| compound | space group | case | theory | remark | result |
|---|---|---|---|---|---|
| clean (111) facet of Cu | - | TaCl5 adsorbed, 0.88 nm² of surface per supercell | transition-state theory on rev-vdW-DF2//r²SCAN+rVV10 | this method missed its lab check on desorption | Arrhenius E_des for intact molecular desorption at 250 °C 0.88 eV; log10(k_des/s⁻¹) for molecular desorption at 150 °C 6.1; log10(k_des/s⁻¹) for molecular desorption at 250 °C 8.1; log10(k_des/s⁻¹) for molecular desorption at 350 °C 9.5; log10(k_des/s⁻¹) for molecular desorption at 450 °C 10.4 |
| gas-phase reaction MoH2Cp2 + Si(NH2)4 → MoH(NH2)Cp2 + SiH(NH2)3 | - | second reactant: a molecular model of an amino group; surface modeled: silicon nitride | PW6B95-D3(BJ)//ωB97X-D3(BJ) | not checked against measurements | Δ‡H at 298 K (singlet PES, referenced to separated reactants) 213.4 kJ mol⁻¹ |
| gas-phase dissociative ionization e⁻ + C6H5F → Ph⁺ + F + 2 e⁻ | - | parent molecule: fluorobenzene | B2GP-PLYP-D3(BJ)//ωB97X-D3(BJ) | this method's mean absolute error is over its lab check's limit | thermodynamic threshold energy at 0 K 13.57 eV |
| hafnium zirconate | Pc, no. 7 | defect pair of Hf-site Ga and interstitial H, polar orthorhombic phase, Hf and Zr in alternate (001) planes, charge -2, C1 symmetry, local vibrational mode: the 2nd highest of 3 | HSE06 at r²SCAN's lattice | the structure may be metastable in r2SCAN | harmonic frequency ω 1381 1/cm |
| zinc blende AlN with Ca on 25% of the cation sites and Ti on 25% of the cation sites | - | stress-free, one quasi-random Al24Ca12Ti12N48 cell | HSE06 on r²SCAN+rVV10 geometries | not checked against measurements | energy relative to the wurtzite phase 157.4 meV per formula unit |
| slab model of the orthorhombic Pca21 HfO2 (111) surface (free-standing, 5 cation layers) | - | c as the polar axis, uptake of 5 H2O per surface in a 45 Å² cell | LDA on r²SCAN+rVV10 geometries | not checked against measurements; some molecules are loosely bound and turn easily; sensitive to the arrangement of H | vacuum level offset ΔE_vac (positive polar face minus negative polar face) -3.00 eV |
| Cr-doped polar orthorhombic ZrO2 (Pca2₁) with Cr on 18.8% of cation sites and charge-compensating vacancies on 4.69% of O sites | - | zero stress, one Zr26Cr6O61 special quasirandom structure (SQS) | r²SCAN+rVV10 | the polar phase is strongly distorted | effective coordination of Cr atoms 5.3; average bond length lav of Cr 1.990 angstrom; effective coordination of Zr atoms 6.4; average bond length lav of Zr 2.129 angstrom; effective coordination of O atoms 3.3; average bond length lav of O 2.104 angstrom |
| gaseous Te(iPr) | - | name: isopropyltellurium | ωB97M-V without VV10//ωB97X-D3(BJ) | a structure keeps a stray imaginary mode | dipole moment 1.59 D |
| SiBrI adsorbed on Si/Ti-terminated C54-TiSi2(131) (axes a < b < c) | - | - | RPBE//rev-vdW-DF2 | the same calculation in rev-vdW-DF2 missed its lab check; a bond is so stretched that an adsorbate may be little more than its pieces; some starts fell apart, so it may be short-lived | formation energy w.r.t. HBr(g) + SiH4(g) + HI(g) + H2(g) -2.86 eV |
| Pd2In3 | P-3m1, no. 164 | (10-11) single crystal, in-plane transport perpendicular to [-12-10], fully diffuse surface scattering (p = 0) | r²SCAN + a Boltzmann size-effect model | not checked against measurements; its bulk resistivity comes from a calculation that missed its lab check | resistivity of a 5 nm wide square wire at 295 K 49.6 micro-ohm cm; resistivity of a 10 nm wide square wire at 295 K 29.7 micro-ohm cm; resistivity of a 20 nm wide square wire at 295 K 19.6 micro-ohm cm |
| gaseous IrF(CO)⁺ | - | doublet, cation of: carbonylfluoroiridium | B2GP-PLYP-D3(BJ)//ωB97X-D3(BJ) | - | quartet-state electronic energy with respect to the doublet state 0.26 eV |
| 4-formula-unit SrTiO3 perovskite supercell with 1 Zr substituted for Ti | - | (111) film at 0% biaxial strain, space group P1, pseudocubic axes a ≤ b ≤ c, single domain at 0 K and fixed strain | LDA | the same calculation in r2SCAN+rVV10 missed its lab check; for one orientation of the dopants; seems to include a switch that may be irreversible; the cell is polar, so this may be a frozen ferroelectric's response; omits the quantum motion that keeps real SrTiO3 non-polar | cross-plane relative permittivity εr from the D–E chord between ±1 MV/cm 145; electric-field-induced polarisation at 1 MV/cm along the stiffer of the two film-normal directions 7.49 μC cm⁻²; dielectric energy storage density under 1 MV/cm perpendicular to the film for the stiffer field sign 3.42 J/cm³ |